{"formula": "H interstitial defect in the vicinity of the nitrided SiO₂/4H-SiC{0001} polar-face interface", "case": "SiO₂/Si-face 4H-SiC(0001) after nitridation, within the amorphous SiO₂ layer 3.5 Å from interface 1, q = +1: bound to 1 C, q = -1: bound to 1 Si", "xc": "HSE06", "remark": "one site in one model; shallow levels aren't counted; its depth differs with its charge", "stable charge with the Fermi level at the VBM of 4H-SiC [e]": 1, "stable charge with the Fermi level at the CBM of 4H-SiC [e]": -1}
{"formula": "a C dangling bond (backed by three Si) near the interface of Al2O3 on 4H-SiC(0001)", "case": "1.1 Å into the 4H-SiC from interface 2, the C face, (000-1), of 4H-SiC against Al2O3", "xc": "HSE06", "remark": "one site in one model; shallow levels aren't counted", "stable charge with the Fermi level at the VBM of 4H-SiC [e]": 0.00, "stable charge with the Fermi level at the CBM of 4H-SiC [e]": -1}